First-principles data

Task: estimate the LDA on r2SCAN+rVV10 geometries result for a Pca2_1 Hf0.5Zr0.5O2 (100) slab in vacuum (6 cation layers) ([001] polar axis, layer-by-layer Hf/Zr ordering, biaxial strain ε = -1.5%, adsorbate-free) (remark: not checked against measurements).
Answer: surface energy σ (mean of both faces, relative to the equally strained crystal) 1.85 J m-2, energy with respect to strain-free monoclinic bulk (P21/c) 517.0 meV per cation, energy of the corresponding bulk at the same strain with respect to unstrained monoclinic (P21/c) bulk 41.3 meV per cation and E_vac(P+ face) − E_vac(P− face) -0.17 eV

Q: What does r2SCAN on r2SCAN+rVV10 geometries give for a substrate-free ZrO2 film 4 cation layers thick, cut parallel to the (010) plane of the non-polar Pbcn crystal (indexed with a = 5.0 Å, b = 5.6 Å, c = 5.2 Å, no adsorbates) (remark: not checked against measurements; the Pbcn crystal isn't quite a minimum; it may have no barrier to the lower form; only metastable)?
A: The surface energy σ (mean of both faces) is 2.58 J m-2, the energy measured from that of the bulk P21/c monoclinic structure is 1177.3 meV per cation and the unsigned vacuum potential jump ΔV_vac between opposite faces is 0.01 eV.

Q: What does r2SCAN on r2SCAN+rVV10 geometries give for a T-phase (P42/nmc) HfO2 (001) film with 6 layers of metal ions and vacuum on both sides (orientation given for a 3.6 × 3.6 × 5.2 Å bulk cell, excess oxygen bound as peroxide, 2 O per 25 Å² cell on each surface) (remark: not checked against measurements; it may have no barrier to the lower form; only metastable)?
A: The surface energy σ (mean of both faces, relative to the crystal and free O2 at 0 K) is 2.00 J m-2, the E − E_ref (ref.: bulk monoclinic P21/c with isolated O2 at 0 K) is 677.7 meV per cation, the surface peroxide formation energy E_f per extra O atom (bare slab reference, O2 reservoir, negative if favorable) is 0.412 eV and the unsigned vacuum potential jump ΔV_vac between opposite faces is 1.54 eV.